Crystal  Symmetry  Case  Functional  Remark  Quadrupole coupling eQVzz/h of ³⁵Cl [MHz]  Field-gradient asymmetry η
4H-silicon carbide  P6$_3$mc  fluorine–chlorine complex ($\mathrm{F_{i}}$–$\mathrm{Cl_{C}}$), 4H polytype, charge -1, spin 1/2, on the hexagonal site of C, about C1 symmetry, nucleus: Cl with 3 Si at 2.03 to 2.53 Å and 1 F at 2.20 Å, part of the defect, 2.53 Å from the atom with the most spin  HSE  the sign means little, as η is near 1  15.0  0.99